Computed values

Formula  Symmetry  Functional  Result
YPd14Bi  P4/mmm  r²SCAN  unscreened Drude plasma frequency ħω_p 3.09 eV; lowest bare plasma energy over all polarisations 2.77 eV; −ε1/ε2 at 633 nm 0.41; αs (opaque sample) 35 %; visible light transmission (VLT) through a 10 nm film 25 %; bandwidth of hyperbolic dispersion 0.00 eV
Mg2Pd3Sn2  R3m  r²SCAN  unscreened Drude plasma frequency ħω_p 5.90 eV; lowest bare plasma energy over all polarisations 5.32 eV; lowest volume plasmon energy Ep 2.53 eV; width of the transparent window on the high-energy side of the plasmon 0.00 eV; −ε1/ε2 at 633 nm 1.7; αs (opaque sample) 32 %
TaMo  P21/m, no. 11  r²SCAN  unscreened Drude plasma frequency ħω_p 6.21 eV; lowest bare plasma energy over all polarisations 5.56 eV; lowest volume plasmon energy Ep 14.93 eV; −ε1/ε2 at 633 nm 0.05; αs (opaque sample) 36 %; visible light transmission (VLT) through a 10 nm film 18 %
La2Rh4PdSn3  P-4m2  r²SCAN  unscreened Drude plasma frequency ħω_p 2.64 eV; lowest bare plasma energy over all polarisations 1.87 eV; lowest volume plasmon energy Ep 11.64 eV; −ε1/ε2 at 633 nm 0.13; αs (opaque sample) 44 %; visible light transmission (VLT) through a 10 nm film 29 %
CaScAg2  P4/mmm, no. 123  r²SCAN  unscreened Drude plasma frequency ħω_p 5.01 eV; lowest bare plasma energy over all polarisations 4.51 eV; lowest volume plasmon energy Ep 10.74 eV; −ε1/ε2 at 633 nm 0.54; αs (opaque sample) 37 %; visible light transmission (VLT) through a 10 nm film 45 %
Pd8Ge2Se  C2/m, no. 12  r²SCAN  unscreened Drude plasma frequency ħω_p 4.09 eV; lowest bare plasma energy over all polarisations 3.20 eV; lowest volume plasmon energy Ep 15.79 eV; −ε1/ε2 at 633 nm 0.15; αs (opaque sample) 41 %; visible light transmission (VLT) through a 10 nm film 27 %
TaFe5  F-43m, no. 216  r²SCAN  unscreened Drude plasma frequency ħω_p 3.94 eV; lowest volume plasmon energy Ep 9.53 eV; −ε1/ε2 at 633 nm 0.02; αs (opaque sample) 40 %; visible light transmission (VLT) through a 10 nm film 17 %; avg. Im ε_inter for λ from 800 to 2500 nm 42
La3Ru2Ag  P4/mmm  r²SCAN  unscreened Drude plasma frequency ħω_p 3.76 eV; lowest bare plasma energy over all polarisations 3.14 eV; lowest volume plasmon energy Ep 10.75 eV; αs (opaque sample) 41 %; visible light transmission (VLT) through a 10 nm film 19 %; bandwidth of hyperbolic dispersion 0.00 eV